Computed values

Compound; Space group; Case; Method; Result
PtNi2CuAl2(110) slab; P4mm; 4.1 Å film; DFT-PBEsol; density of electronic states g(E) within roughly 0.2 eV on either side of the Fermi level 0.733 states/eV per atom
TaAuAg(110) slab; P4/nmm; 8.1 Å film; vdW-DF3-opt2; density of electronic states g(E) within roughly 0.2 eV on either side of the Fermi level 0.667 states/eV per atom
PtBi2Se; R-3m; -; DFT-HSE06; "density of electronic states g(E) within roughly 0.2 eV on either side of the Fermi level 0.442 states/eV per atom; average band velocity magnitude at EF 10.24 10⁵ m/s"
Nb5Ni(010) slab; Cmmm; 13.2 Å film; DFT-r2SCAN; density of electronic states g(E) within roughly 0.2 eV on either side of the Fermi level 1.162 states/eV per atom